Computed values

| formula | symmetry | system | method | remark | result | experiment |
|---|---|---|---|---|---|---|
| InAl3PAs3 | Pmm2 | -2.4% uniaxial strain along [001] | DFT (r2SCAN) | - | volume 23.3 Å³ per atom | - |
| Ga3B3N4As2 | Amm2 | - | r2SCAN+rVV10 | - | density of states within about 0.4 eV of the Fermi level 0.144 states/eV per atom | - |
| TlCaSbBr6 | P312 | - | DFT (PBEsol) | without LO-TO splitting | highest zone-center phonon 204 cm⁻¹ | - |
| Hf3Zr3PdSb2 | P-62m | - | WC | doubtful: it includes the strain energy of another functional's geometry | formation energy -0.62 eV per atom | - |
| Sn3Zn3Se4Te2 | P3m1 | - | DFT (r2SCAN) | - | volume 32.1 Å³ per atom | - |
| U2BiN2 | I4/mmm | +2.4% biaxial strain in the (001) plane, other dimensions held | hybrid DFT (HSE06) | - | theoretical band gap 0.00 eV | - |
| Na2LiSbS4 | C2 | - | DFT (PBEsol) | doubtful: the cells may differ in a second way, such as a distortion that only some of them made, so their differences needn't come from the stated change | energy relative to the I-4 order with 100% unlike pairs 36.01 meV/atom | - |
| Fe2Pd3Ni3 | Pm | -0.75% biaxial strain in the (001) plane | EAM (force field) | - | volume 12.7 Å³ per atom | - |
| HfTiNb2Si8 | P2 | - | rSCAN | - | theoretical band gap 0.00 eV | - |
| Ti2CrIr2NiAl2 | P-4m2 | - | PET-OMat-S (machine-learned potential) | - | formation energy -0.73 eV per atom | - |
| gamma-iron | - | -1.5% uniaxial strain along [110], other dimensions held | DFT (PBEsol) | - | density of states within about 0.2 eV of the Fermi level 1.583 states/eV per atom; mean Fermi velocity 3.827 10⁵ m/s; spin polarisation near the Fermi level -7.58 %; largest spin moment on one atom 0.350 μB; energy relative to the unstrained cell 4.662 meV/atom; uniaxial stress, positive in tension -9.770 GPa | unstrained Fe (γ, Fm-3m): ordered moment 0.7 μB (for Fe, neutron diffraction) |
| Zr3HfSe2Te6 | P2/m | - | DFT-LDA | - | density of states within about 0.4 eV of the Fermi level 0.296 states/eV per atom | - |
| AlGaSe2 | Cm | - | PET-OMAD-S+D3(BJ) (machine-learned potential) | - | volume 23.1 Å³ per atom | - |
| MgZn4S4Te | I-4m2 | - | TASK | - | hole mass (harmonic mean over directions) 0.500 m_e | - |
| Y3Cr5O12 | Ia-3d | - | DFT (r2SCAN) | - | formation energy -2.81 eV per atom | - |
| BeMg2Zn2SeTe4 | Cm | - | PET-OMat-S+D3(BJ) (machine-learned potential) | - | volume 27.5 Å³ per atom | - |
| Au5Zn | P-62m | -0.5% uniaxial strain along [0001] | DFT (r2SCAN) | - | volume 17.0 Å³ per atom | - |
| Ag2ZnSiS4 | Pc | +1% uniaxial strain along [001] | hybrid DFT (HSE06) | - | theoretical band gap 2.96 eV | unstrained Ag2ZnSiS4 (monoclinic, Pc): band gap 3.28 eV (direct) |
| Be4OsGe | F-43m | on the lattice of Be4FeGe | MACE-MPA-0 (machine-learned potential) | - | bulk modulus 353 GPa | - |
| Zr3PtNiAgAl3 | P-62c | - | HISS | - | theoretical band gap 0.00 eV | - |
| MgFeSn2O6 | R3 | - | DFT (r2SCAN) | - | density of states within about 0.2 eV of the Fermi level 0.496 states/eV per atom; spin polarisation near the Fermi level -96.99 %; largest spin moment on one atom 3.588 μB | - |
| rubidium germanium chloride | Cmcm | - | hybrid DFT (HSE06) | - | density 3.096 g/cm³; mean distance to the nearest neighbour 2.813 Å; lattice constant a 4.034 Å; lattice constant b 13.74 Å; lattice constant c 10.23 Å; shortest distance from Rb to another atom 3.320 Å | - |
| ZrMo2 | Fd-3m | on the lattice of ZrCo2 | DFT (r2SCAN) | - | theoretical band gap 0.00 eV | unstrained ZrMo2 (Laves, Fd-3m): band gap 0 eV (a metal, no gap) |
| TaAuGa2 | P4/mmm | - | DFT (PBEsol) | - | volume 16.1 Å³ per atom | - |
| RbKZrCl6 | I-4 | - | DFT (PBEsol) | - | elastic constant C33 16.16 GPa; elastic constant C44 3.41 GPa; Poisson's ratio (Hill average) 0.326; longitudinal speed of sound in a polycrystal 2.425 km/s; transverse speed of sound in a polycrystal 1.232 km/s; elastic Debye temperature 134.5 K | - |
| Rh2NiSe6 | C2/m | - | DFT (r2SCAN) | - | theoretical band gap 0.00 eV | - |
| Ru6CoSi7 | P4/mmm | - | DFT (PBEsol) | - | lowest optical phonon at the zone centre (negative if imaginary) 51.49 cm⁻¹ | - |
| Ca3Au2AgTl3 | P-62m | +3% biaxial strain in the (0001) plane | DFT (r2SCAN) | - | volume 25.1 Å³ per atom | - |
| HfTiMo2Si4 | Pmm2 | - | DFT (PBEsol) | - | density of states within about 0.2 eV of the Fermi level 0.432 states/eV per atom | - |
| K2LiGaF6 | Fm-3m | at 2.5 GPa | vdW-DF3-opt2 | - | volume 12.1 Å³ per atom | - |
| Pb3Hg2SSe4 | R3m | - | hybrid DFT (HSE06) | - | theoretical smallest direct gap 1.065 eV | - |
| Sc3TlC | Pm-3m | - | DFT (PBEsol) | - | formation energy -0.72 eV per atom | - |